formula; system; theory; remark; average Born effective charge of Ho [e]; average Born effective charge of Zr [e]; average Born effective charge of O [e]
polar orthorhombic (Pca21) ZrO2 with Ho on 12.5% of the cation sites and compensating vacancies on 3.12% of the O sites; stress-free, one quasi-random Zr28Ho4O62 cell; r2SCAN+rVV10; a more distorted form of the stress-free polar phase is lower; 3.98; 5.30; -2.65